Computed values

We ran r2SCAN+SOC on TiNbC (space group P-3m1) (4 + 4 superlattice) (remark: doubtful: it includes the strain energy of another functional's geometry) and found that its formation energy from the elements is -0.68 eV atom⁻¹.

When HfTiS4 (space group P-3m1) (2 + 2 superlattice) is calculated with DFT (LDA), the DOS near E$_{F}$ (about ±0.4 eV) is 0.450 states/eV per atom.